Simulation summary

According to HSE06+D3, monoclinic ScBi2SbTe6 [Pm, No. 6] has a theoretical band gap Eg of 1.01 eV.
At the PBEsol level, a (10-10) film of LaScPd2Ga2 (about 12 Å thick, with Al for the outermost Ga) shows a theoretical band gap Eg of 0.00 eV.